* gaseous CrO2H(NMe2), name: (dimethylamido)hydridodioxochromium: binary-encounter-Bethe (BEB) theory on Hartree-Fock orbitals with an ωB97M-V threshold (remark: not checked against measurements; its ionization threshold is unsure) maximum total electron ionization cross section σ_max 12.7 Å², electron energy at which the ionization cross section peaks 90 eV
* gaseous Ge(NCO)4, name: tetrakis(isocyanato)germane: binary-encounter-Bethe (BEB) theory on G0W0 levels//ωB97X-D3(BJ) (remark: this method missed its lab check) maximum total electron ionization cross section σ_max 19.9 Å²
* gaseous Mo(CO)4(PMe3), name: tetracarbonyl(trimethylphosphine)molybdenum: binary-encounter-Bethe (BEB) theory on G0W0 levels//ωB97X-D3(BJ) (remark: not checked against measurements) maximum total electron ionization cross section σ_max 32.4 Å², electron energy at which the ionization cross section peaks 77 eV
* gaseous IrCp(C2Me2), name: (2-butyne)(cyclopentadienyl)iridium: binary-encounter-Bethe (BEB) theory on G0W0 levels//ωB97X-D3(BJ) (remark: not checked against measurements) maximum total electron ionization cross section σ_max 31.5 Å², electron energy at which the ionization cross section peaks 69 eV
* gaseous In(OH)3, name: trihydroxoindium: binary-encounter-Bethe (BEB) theory on Hartree-Fock orbitals with an ωB97M-V threshold (remark: this method missed its lab check) maximum total electron ionization cross section σ_max 9.58 Å²
* gaseous Al(GeH3)Cl2, name: dichloro(germyl)aluminium: binary-encounter-Bethe (BEB) theory on Hartree-Fock orbitals with an ωB97M-V threshold (remark: this method missed its lab check) maximum total electron ionization cross section σ_max 13.2 Å²
* gaseous SeBr2, name: selenium dibromide: binary-encounter-Bethe (BEB) theory on Hartree-Fock orbitals with an ωB97M-V threshold (remark: this method missed its lab check) maximum total electron ionization cross section σ_max 11.9 Å²
* gaseous BBr3(NHMe2), name: tribromo(dimethylamine)boron: binary-encounter-Bethe (BEB) theory on G0W0 levels//ωB97X-D3(BJ) (remark: this method missed its lab check) maximum total electron ionization cross section σ_max 23.8 Å²
* gaseous ZnEt2(NCMe), name: (acetonitrile)diethylzinc: binary-encounter-Bethe (BEB) theory on G0W0 levels//ωB97X-D3(BJ) (remark: this method missed its lab check) maximum total electron ionization cross section σ_max 22.5 Å²
* gaseous WOCl4(NCMe), name: (acetonitrile)tetrachlorooxotungsten: binary-encounter-Bethe (BEB) theory on G0W0 levels//ωB97X-D3(BJ) (remark: not checked against measurements) maximum total electron ionization cross section σ_max 26.7 Å², electron energy at which the ionization cross section peaks 72 eV
* gaseous SiCl2(OiPr), name: dichloro(isopropoxo)silicon: binary-encounter-Bethe (BEB) theory on Hartree-Fock orbitals with an ωB97M-V threshold (remark: this method missed its lab check) maximum total electron ionization cross section σ_max 17.5 Å²
* gaseous SbMe2(NEtMe), name: (ethylmethylamido)dimethylantimony: binary-encounter-Bethe (BEB) theory on Hartree-Fock orbitals with an ωB97M-V threshold (remark: this method missed its lab check) maximum total electron ionization cross section σ_max 21.1 Å²
* gaseous Rh(dmae), name: (2-dimethylaminoethoxo)rhodium: binary-encounter-Bethe (BEB) theory on G0W0 levels//ωB97X-D3(BJ) (remark: not checked against measurements; a ground state's spin is unsure; spin-contaminated) maximum total electron ionization cross section σ_max 25.6 Å², electron energy at which the ionization cross section peaks 73 eV
* gaseous Nb(SiH3)F4, name: tetrafluoro(silyl)niobium: binary-encounter-Bethe (BEB) theory on G0W0 levels//ωB97X-D3(BJ) (remark: not checked against measurements) maximum total electron ionization cross section σ_max 12.9 Å², electron energy at which the ionization cross section peaks 92 eV
* gaseous AlF3(OMe2), name: (dimethyl ether)trifluoroaluminium: binary-encounter-Bethe (BEB) theory on Hartree-Fock orbitals with an ωB97M-V threshold (remark: this method missed its lab check) maximum total electron ionization cross section σ_max 11.1 Å²
* gaseous AsCl2Br, name: bromodichloroarsine: binary-encounter-Bethe (BEB) theory on Hartree-Fock orbitals with an ωB97M-V threshold (remark: this method missed its lab check) maximum total electron ionization cross section σ_max 13.2 Å²